{"compound": "pseudobrookite-type aluminum titanate", "system": "Ru substitutional on Ti (Ru_Ti), 1 in 6", "method": "HSE06", "computed largest eigenvalue gap in the neighborhood of the Fermi level [eV]": 2.252, "computed energy of the lowest unoccupied state relative to the highest occupied state [eV]": 2.252, "M_tot per cell [Bohr magnetons]": 2, "maximum local spin moment [Bohr magnetons]": 1.287}
{"compound": "CoF6MgSn (11-20)", "space_group": "No. 149", "system": "5.3 Å film", "method": "PBEsol", "electron affinity (EA) [eV]": 4.63}
{"compound": "Cs2MgI4", "space_group": "I4/mmm", "system": "(100) surface, 11.6 Å film", "method": "HSE03", "computed E_gap [eV]": 3.22}
{"compound": "C2Hf2N3Ti3", "space_group": "No. 5", "system": "O substitutional on C (O_C) (next to 2 Hf and 4 Ti), 1 in 10", "method": "r2SCAN", "mean density of states in a window of roughly ±0.4 eV centred on EF [states/eV per atom]": 0.350}
{"compound": "Pb4Se2SnTe3 (010)", "space_group": "No. 44", "system": "12.6 Å film", "method": "r2SCAN+rVV10", "E_vac − E_VBM [eV]": 4.53}
{"compound": "Au4Ba2Ge3Zn", "space_group": "No. 115", "method": "HSE06", "mean density of states in a window of roughly ±0.4 eV centred on EF [states/eV per atom]": 0.358}
{"compound": "AsBaCu (100)", "space_group": "No. 109", "system": "4.4 Å film", "method": "r2SCAN+D3(BJ)+SOC", "remark": "doubtful: it includes the strain energy of another functional's geometry", "specific surface energy [J m⁻²]": 0.86}
{"compound": "InNi5Te", "space_group": "No. 123", "system": "neutral vacant Ni site (Vac_Ni) (12-fold site), 28-atom cell, from the pure elements", "method": "r2SCAN", "E_f [eV]": 0.59}
{"compound": "IrMo3PtRu", "space_group": "No. 38", "system": "neutral vacant Ru site (Vac_Ru) (site 2 of 2), 36-atom cell, from the pure elements", "method": "r2SCAN", "E_f [eV]": 3.04}
{"compound": "Ga4IrRu2Sr", "space_group": "No. 166", "system": "neutral vacant Ir site (Vac_Ir), 32-atom cell", "method": "PBEsol", "mean density of states in a window of roughly ±0.4 eV centred on EF [states/eV per atom]": 0.538}
{"compound": "Hg2Pb2S3Se", "space_group": "No. 156", "method": "PET-MAD-S 1.6 (machine-learned potential)", "formation energy [eV per atom]": -0.43}
{"compound": "Ni6Zn2Ge", "space_group": "P-62m", "system": "neutral O interstitial, 27-atom cell", "method": "SOGGA", "mean density of states in a window of roughly ±0.4 eV centred on EF [states/eV per atom]": 0.857}
{"compound": "NiSi2Y2", "system": "(001)-cut slab, about 9 Å thick (on the ordered crystal's own axes), with Lu for the outermost Y", "method": "MS0", "workfunction [eV]": 3.31}
{"compound": "Ag6GaIn", "space_group": "No. 123", "method": "AM05", "mean density of states in a window of roughly ±0.4 eV centred on EF [states/eV per atom]": 0.306}
{"compound": "Cu3Ni2Pt", "space_group": "No. 166", "method": "PBEsol", "magnetization M [Bohr magnetons per atom]": 0.12}
{"compound": "AlCrSe3", "space_group": "No. 11", "system": "two-dimensional crystal, 1 layer", "method": "rVV10", "E_vac − E_VBM [eV]": 5.71}